Computed values

Crystal, System, Theory, Remark, Result
elemental silicon-I, "substitutional thallium, charge -1, defect conc. 1E20 cm-3, w/o free-carrier scattering", HSE06 (partly with r2SCAN force constants) + T-matrix and Boltzmann transport, the same calculation in r2SCAN missed its lab check on dopants that give free carriers, mean phonon-defect scattering rate from the mass change alone (1 THz) 1.4 ns⁻¹; mean phonon-defect scattering rate from the mass change alone (1.5 THz) 14 ns⁻¹; mean phonon-defect scattering rate from the mass change alone (2 THz) 180 ns⁻¹; mean phonon-defect scattering rate from the mass change alone (3 THz) 140 ns⁻¹; mean phonon-defect scattering rate from the mass change alone (4 THz) 75 ns⁻¹; mean phonon-defect scattering rate from the mass change alone (6 THz) 74 ns⁻¹
Al(C2H5)(CH3O)(a) → Al(C2H5)(a) + CH3O(a) at the Al-terminated Al3Ta(110) surface, -, harmonic transition-state theory on r2SCAN+rVV10//rev-vdW-DF2, the same calculation in rev-vdW-DF2 missed its lab check on barriers; the saddle has no imaginary mode on a rigid slab, "log10 of the forward rate constant in s⁻¹ (200 °C) 5.9; log10 of the forward rate constant in s⁻¹ (300 °C) 7.0; log10 of the forward rate constant in s⁻¹ (400 °C) 7.8; log10 of the backward rate constant in s⁻¹ (300 °C, per site at unit coverages) 12.8"
reaction C6H6* → cyclo[CCHCHCHCHCH]* + H* on Si-terminated C49-TiSi2(021) (axes a < c < b), -, r2SCAN+rVV10//rev-vdW-DF2, the same calculation in rev-vdW-DF2 missed its lab check, activation barrier from the adsorbed reactant 1.12 eV; energy of the transition state relative to the gas-phase reactant 0.61 eV
O-site vacancy in the amorphous phase of InGaZnO4, 168-atom model no. 5, DD-PBE0 + transition-state theory with r2SCAN prefactors, a learned potential made the glass; not checked against measurements; corrected for the glass's own relaxation, "activation energy of the defect's diffusivity (charge +2, 100 to 400 °C) 1.19 eV; log10 of the diffusivity's Arrhenius prefactor in cm²/s (charge +2, 100 to 400 °C) -1.6"